Simulation summary

[DFT (LDA)] ZnPt₂In (space group Pmm2), +1% biaxial strain in the (010) plane: DOS within ~0.2 eV of EF = 0.267 states/eV per atom, mean carrier speed at the Fermi energy = 10.42 10⁵ m/s, strain energy = 2.197 meV per atom, average in-plane normal stress (+ tensile, − compressive) = 2.411 GPa